r2SCAN+rVV10 run on a 6-atom Nb cluster on bare β-Mo2N(001), unreacted with the surface (remark: this method missed its lab check; rests on an intact structure that is metastable against reacting with the surface; the slab's magnetism may be an artefact) finished: relative energy of the upright or heaped isomer with respect to the flat-lying isomer = 0.35 eV
rev-vdW-DF2 run on elementary step BF2* + * → BF* + F* on Ir(100) (remark: this method missed its lab check) finished: reaction barrier measured from the adsorbed reactant = 0.79 eV
r2SCAN-D4//ωB97X-D3(BJ) run on the reactant complex of the gas-phase abstraction Al(CH3CH(CH3)O)(CH3)2 + O → Al(CH3CH(CH2)O)(CH3)2 + OH, triplet (remark: not checked against measurements) finished: relative enthalpy ΔH at 298 K (isolated reactants taken as zero) = -186.3 kJ/mol
r2SCAN+rVV10 run on bare (110)-oriented In0.5Ga0.5As substrate, etch step *InF + HF(g) → *InF-F + H (on 1 As) (HF splitting its H-F bond; once the site has reacted with 1 HF), 1.46 nm² surface cell (remark: not checked against measurements; the alloy is an ordered stand-in) finished: reactant adsorption energy (negative if bound) = -1.26 eV
DD-PBE0 on HSE06 geometries run on m-hafnium oxide, Cu–Sr complex (Cu_i–Sr_Hf), charge +2, spin 1/2, about C1 symmetry, nucleus: Cu with 4 O at 1.81 to 1.83 Å and 2 Hf at 2.58 to 2.59 Å, part of the defect, 3.7 Å from the atom with the most spin finished: ∫(ρ↑ − ρ↓) dV over the atom's Voronoi cell = 0.000 electrons
LAK on r2SCAN geometries run on amorphous Ga-Zn oxide (Ga:Zn = 1:1), Ga atom (bonded to 4 O; 3.32 Å from the defect) at an O vacancy (charge +2; the missing O was bonded to 2 Ga and 1 Zn; nearest metals Zn at 1.6 Å, Ga at 2.2 Å, Ga at 2.6 Å, Zn at 3.2 Å and Ga at 3.3 Å) (remark: such values missed their lab check; a learned potential made the glass; includes a lasting rearrangement of the glass) finished: nuclear quadrupole coupling constant C_Q of ⁷¹Ga = -15.0 MHz
RPBE at r2SCAN's lattice run on zincblende zinc sulfide, H–Al complex (H_i–Al_Zn), charge 0, C3v symmetry, local vibrational mode: the 2nd highest of 5, a bend or wag of H across its bond to Al, 2-fold degenerate finished: harmonic mode frequency ω (64-site supercell, Brillouin zone sampled at one point) = 872 cm^-1
harmonic transition-state theory on optB88-vdW//rev-vdW-DF2 run on reaction ScCp2Cl* + H* → ScCpCl* + CpH* on Al/Sc-terminated Al3Sc(111) precovered with 10.3 H per nm², surface cell area 2.03 nm² (remark: the same calculation in rev-vdW-DF2 missed its lab check on clean surfaces' barriers; only an estimate, as no saddle converged; may be too fast, as any rise to the separated fragments isn't counted) finished: log₁₀(k1/s⁻¹), forward step, per site with θ = 1 for each adsorbed reactant, T = 200 °C = -3.5, log₁₀(k1/s⁻¹), forward step, per site with θ = 1 for each adsorbed reactant, T = 300 °C = -0.7, log₁₀(k1/s⁻¹), forward step, per site with θ = 1 for each adsorbed reactant, T = 400 °C = 1.3
RPBE//r2SCAN+rVV10 run on (01-12) surface of α-AlF3 at its pentacoordinate site, ligand transfer F* + AlCl(CH3)2 → Cl* + AlF(CH3)2, which hands Cl to a top Al atom (originally bonded to 5 F; already with 2 Cl in place of as many F), 1.92 nm² surface cell (remark: r2SCAN+rVV10 missed its lab check on barriers; a higher saddle may lie on the way; a lower path may exist; other bonds change too; the barrier may be largely the molecule's release from another site; the ligand ends on another atom) finished: maximum energy climb along the path through desorption, from any state to a later one = 2.58 eV
r2SCAN+rVV10 run on (101) surface of α-cristobalite SiO2 with 4.9 Q³ silanols/nm², band of the Si-O stretch of O bonded to Hf and Si (mixed with the Hf-O stretch of O bonded to Hf and Si; one mode per cell) at the reacting site before the step O-HfCl3* + O → O-HfOCl2* + Cl (earlier: HfCl4 binds at O-H and loses Cl as HCl), cell area 1.6 nm² (remark: such values missed their lab check in r2SCAN+rVV10) finished: band position (harmonic approximation) = 1030 cm^-1, harmonic frequency ω of the deuterated analog (D for H) = 1032 cm^-1
PBEsol run on (In, Y)-codoped w-AlN with In on 12.5% and Y on 12.5% of cation sites, stress-free, one Al36In6Y6N48 SQS, homogeneous ferroelectric reversal along the path through the layered-hexagonal nonpolar reference (remark: not checked against measurements) finished: polarization switching barrier = 215.7 meV per formula unit, energy offset of the reversed-polarization state from the starting state, without dopant migration = 0.5 meV per formula unit, Psp (half the switching charge along c) = 120.4 μC cm⁻²
harmonic transition-state theory on r2SCAN+rVV10//rev-vdW-DF2 run on reaction Mo((CH3)3CN)2(N(CH3)2)2* → Mo((CH3)3CN)2(CH3NCH2)(N(CH3)2)* + H* on Si-terminated Mo5Si3(110) (remark: the same calculation in rev-vdW-DF2 missed its lab check on barriers) finished: log10 kf(200 °C) in s⁻¹ = 0.8, log10 kf(300 °C) in s⁻¹ = 2.6, log10 kf(400 °C) in s⁻¹ = 3.8, log10(k_rev/s⁻¹) at 300 °C, per site at unit coverages = 2.9, common logarithm of the reaction probability per molecule striking the surface from the gas at 300 °C = 0.0